3C-carborundum, W atom occupying a C lattice site, charge state +2, off-center W, free-carrier scattering neglected, defect concentration 1×10²⁰ cm⁻³, 300 K, RTA by PBEsol (partly with r2SCAN force constants) + T-matrix and Boltzmann transport (remark: the same calculation in r2SCAN missed its lab check on dopants that give free carriers; the defect's scattering is probably a little low; may not be converged in the phonon mesh; from a small supercell, whose images affect the defect strongly) => phonon frequency at 50% cumulative lattice thermal conductivity 2.6 THz, phonon mean free path Λ corresponding to a normalized cumulative thermal conductivity of 50% 170 nm